r²SCAN run on low-density amorphous structure of InGaZnO4 at 5.53 grams per cubic centimetre, In atom (bonded to 5 O; to 6 O without the defect; 2.42 Å from the defect) at an O vacancy holding one H (charge +1; as H on metal; the missing O was bonded to 3 In and 1 Ga; nearest metals Ga at 1.9 Å, In at 2.3 Å, In at 2.4 Å, In at 2.5 Å and In at 3.0 Å) (remark: not checked against measurements; a learned potential made the glass; without the cell's charged background, about 0.2 eV higher per unit of positive charge; with the core hole its sign may differ) finished: initial-state ΔBE(In 1s) vs. the In mean in the defect-free film = 0.31 eV, initial-state In 1s core-level binding energy shift relative to the same atom in the defect-free structure = 0.27 eV